Simulation summary

DD-r²SCANH predicts that the calcium lanthanum copper telluride CaLaCuTe3 (space group Cmcm) has a calculated widest gap near the Fermi level of 1.650 eV and a calculated gap between filled and empty levels of 1.650 eV.

r²SCAN+D3(BJ)-ATM predicts that the (100) surface of ordered GaAs0.8Sb0.2 (space group I-4) (18.2 Å film) has a calculated band gap of 1.22 eV.